First-principles data

isolated Ru adatom on Cu(100) with 25% Pt in the top layer by transition-state theory on PBEsol with r2SCAN+rVV10's prefactor (remark: not checked against measurements; the adatom is metastable, as it's lower once it enters or rearranges the surface; the added element's arrangement is assumed; the prefactor is assumed, and may be tenfold off) => exchange rate per path with a surface atom at 25 °C 2.8 s⁻¹, exchange rate per path with a surface atom at 100 °C 770 s⁻¹, exchange rate per path with a surface atom at 250 °C 470000 s⁻¹, exchange rate per path with a surface atom at 400 °C 1.6e+07 s⁻¹
single Mo adatom on Mo(110) with 25% of the surface-layer atoms replaced by Ga by transition-state theory on PBEsol with r2SCAN+rVV10's prefactor (remark: not checked against measurements; the added element's arrangement is assumed; the prefactor is assumed, and may be tenfold off) => exchange rate per path with a surface atom at 25 °C 8.9e-06 s⁻¹, exchange rate per path with a surface atom at 100 °C 0.029 s⁻¹, exchange rate per path with a surface atom at 250 °C 300 s⁻¹, exchange rate per path with a surface atom at 400 °C 50000 s⁻¹
lone W adatom on W(110) capped with one pseudomorphic Pt monolayer by transition-state theory on RPBE with r2SCAN+rVV10's prefactor (remark: not checked against measurements; the added element's arrangement is assumed; the prefactor is assumed, and may be tenfold off) => exchange rate per path with a surface atom at 25 °C 3300 s⁻¹, exchange rate per path with a surface atom at 100 °C 210000 s⁻¹, exchange rate per path with a surface atom at 250 °C 2.4e+07 s⁻¹, exchange rate per path with a surface atom at 400 °C 3.3e+08 s⁻¹